An ordered monolayer of the phosphonic acid C6H2F5O3P (R-PO(OH)2 → RPO3H* + ½ H2, R = pentafluorophenyl) on bare TiN(100) (3.74 molecules per nm², 2 per cell) was studied in rev-vdW-DF2 (remark: this kind of calculation missed its lab check; such tilts were far too large), where its mean tilt of the tails from the surface normal equals 48 degrees.
An O atom (in C4H10GaO3; bonded to H and O; donating an H bond to O) of the adsorbed product of the step O-GaEt2* + O3 → O-GaEt(CH2CH2-OOOH)* (earlier: GaEt3 binds at O-H and loses Et as C2H6) on hydroxylated β-Ga2O3(010), with 5.8 terminal OH and 5.8 bridging OH per nm² (coverage 0.73 per nm²) was studied in HSE06 ΔSCF on r2SCAN+rVV10 geometries (remark: not checked against measurements; the product may have lower forms; less sure, as electrons probably drifted into a level that the hole pulls down), where its core-level O 1s binding-energy shift (relative to O bonded to O in gaseous O3) equals -3.20 eV.
Within r2SCAN+rVV10, the polar orthorhombic Pca21 phase of HfO2 with sulfur on 6.25% of the anion sites (fully relaxed Hf32O60S4 supercell) (remark: not checked against measurements) is found to have a Hill bulk modulus of 212 GPa and a Hill shear modulus of 97 GPa.
Within ωB97M-V/SMD//B3LYP-D4, the aqueous-phase HF plus H3O⁺ step cleaving the Ge-Ge bond of GeH(GeH3)(OH)-GeH3 (cluster representation of germanium) (3 additional explicit water molecules, 1 M preassociated etchant, associative pathway) (remark: this method missed its lab check; ωB97M-V's barriers for Ge and SiGe are far above those from measured etch rates) is found to have a Gibbs energy barrier at 25 °C (largest rise from the reactants or any minimum reached first) of 139.3 kJ/mol and a log10 of the Eyring rate per bond in s⁻¹ (25 °C, 1 mol/L of preassociated etchant) of -11.6.
Within rev-vdW-DF2//r2SCAN+rVV10, the ligand transfer F* + HI → I* + HF, which hands I to a top La atom (originally bonded to 9 F) on LaF3(0001) (1.33 nm² slab cell) (remark: not checked against measurements) is found to have an energy of the most strongly bound state found (relative to the separated reactants) of -0.62 eV.
Within PBEsol on HSE06 geometries, Ge on Al's site next to Zn on Al's site in alpha-Al2O3 [R-3c] (charge -1, spin 1/2, about C3 symmetry, nucleus: Al with 6 O at 1.83 to 2.00 Å, 3.46 Å from the atom with the most spin, mean of 3 alike) (remark: this charge is never the stable one; the isotropic part lacks core polarization) is found to have an isotropic ²⁷Al hyperfine coupling a of 10.2 MHz and an axial ²⁷Al hyperfine coupling b (A∥ = a + 2b) of 0.64 MHz.
Within r²SCAN, the Cr_{Si} defect in sinoite (Si2N2O) (total spin moment of 3 μB in the -3 charge state and 4 μB in the -4 charge state) (remark: one charge is never the lowest (negative U); the same atoms are lower as another defect; the spin is unsure; an unsure charge correction; one charge would lose its carrier to a band; such barriers missed their lab check, and real ones can be far lower) is found to have a classical capture barrier from the configuration-coordinate curves (electron capture at charge -3) of 0.20 eV and a Marcus capture barrier (electron capture at charge -3) of 0.20 eV.
Co/Si-terminated CoSi(100) precovered with 1.9 (EtCp) per nm², with Si3H8 adsorbed (slab cell with a surface area of 1.56 nm²) was studied in r2SCAN+rVV10//rev-vdW-DF2 (remark: the same calculation in rev-vdW-DF2 missed its lab check on clean surfaces; it may split as it lands; an adsorbate has partly split; an adsorbed state may be short-lived; the slab's lower magnetic state isn't used; the clean surface's cell may differ in width), where its change in adsorption energy from the clean surface (positive if weaker) equals 0.62 eV.
Within r2SCAN on HSE06 geometries, the Ga_{Si}–Si_{C} pair in 4H-SiC (4H polytype, charge 0, spin 1/2, on the hexagonal site of Si and the quasi-cubic site of C, about Cs symmetry, nucleus: C with 4 Si at 1.87 to 1.90 Å, 3.11 Å from the atom with the most spin, mean of 2 alike) is found to have a net spin on the atom (in its Voronoi cell) of 0.050 electrons.
Within BEEF-vdW on rev-vdW-DF2 geometries, an ordered monolayer of the carboxylic acid C12H25NO2 (R-COOH → RCOO* + ½ H2, R = 11-aminoundecyl) on bare Au(111) (5.49 molecules per nm², 2 per cell) (remark: not checked against measurements; without the herringbone reconstruction) is found to have a reaction energy per molecule (from the uncoated surface and the gas, negative if favourable) of -0.02 eV and a work function of the uncoated surface of 5.37 eV.
N at the O site near the GaN(0001) interface with Al2O3 on top (4.7 Å deep in a-Al2O3 on Ga-face GaN (0001), interface 1, 3 Al neighbours) was studied in HSE (remark: one site in one model; shallow levels aren't counted), where its stable charge with the Fermi level at the VBM of GaN equals 1 e and its stable charge with the Fermi level at the CBM of GaN equals -1 e.
Within r²SCAN, an O atom (bonded to 1 In, 1 Ga and 1 Zn; 2.64 Å from the defect) at interstitial H (charge -1; as a hydroxyl; nearest metals In at 2.5 Å, Zn at 2.6 Å, In at 2.7 Å, In at 2.7 Å and Zn at 2.8 Å) in non-crystalline In–Ga–Zn oxide with [In]:[Ga]:[Zn] = 1:2:1 (remark: such values missed their lab check; a learned potential made the glass; it may ionize in a larger cell; metals trap two of the electrons, and in HSE06 such forms are almost never as stable as charge +1; includes a lasting rearrangement of the glass) is found to have a quadrupole coupling C_Q of ¹⁷O of 4.71 MHz and a field-gradient asymmetry η of 0.70.
The band of the Si-N stretch of NH2 bonded to Si (2 modes per cell) at the reacting site after the step N-H* + Si(nPr)Cl3 → N-Si(nPr)Cl2* + HCl on β-Si3N4(0001) covered with NH2 (6.0 nm⁻²) and NH (6.0 nm⁻²) (1.5 nm² per periodic cell) was studied in GGA-PBEsol (remark: not checked against measurements; the product may have lower forms), where its infrared intensity (per cell, field normal to the surface) equals 26 km/mol.
Within LAK + Landauer transport, C-for-Si substitution at the (111) twin boundary of MnP-structure NiSi (solute coverage 0.88 atoms/nm²) (remark: the same calculation in r2SCAN missed its lab check on pure metals' clean boundaries; may not be converged) is found to have a specific resistance added to the clean boundary's of 0.020 fΩ m², a specific resistance of 1.65 fΩ m², a mean electron reflection probability of 50.1 % and a Landauer conductance per area of 0.3033 ×10¹⁵ S/m².
Within binary-encounter-Bethe (BEB) theory on G0W0 levels//ωB97X-D3(BJ), gaseous MgEt2 (name: diethylmagnesium) (remark: not checked against measurements) is found to have a total electron-impact ionization cross section at 70 eV of 16.3 Å², a total electron-impact ionization cross section at 100 eV of 15.4 Å², a total electron-impact ionization cross section at 200 eV of 11.7 Å², a total electron-impact ionization cross section at 500 eV of 6.64 Å² and a total electron-impact ionization cross section at 1000 eV of 3.97 Å².
Si on As's site at the As core of the 90° Shockley partial in AlAs [F-43m] (Burgers vector 1/6⟨112⟩, line along ⟨110⟩, glide plane (111), core structure: glide set, with the double-period reconstruction, one defect per 16.1 Å of line) was studied in r²SCAN, where its distance from Si to its nearest atom (at the core, charge -1) equals 2.39 Å, its Löwdin charge of Si (at the core, charge -1) equals -0.17 e, its distance of its best site from the core's centre (charge -1) equals 0.6 Å and its excess Voronoi volume of its best site in the clean core (charge -1) equals 2.9 %.